With r2SCAN ΔSCF, we obtain for an O atom (neighbours Zn at 2.00 Å (which has 4 O), In at 2.10 Å (6 O), In at 2.22 Å (6 O), In at 2.22 Å (6 O)) in a-InGaZnO4 model prepared by cooling at 270 K/ps (sample 6, generated by quenching, no defect introduced) (remark: not checked against measurements; a learned potential made the glass) an O 1s core-level binding energy shift relative to the O average in the defect-free film of -0.36 eV.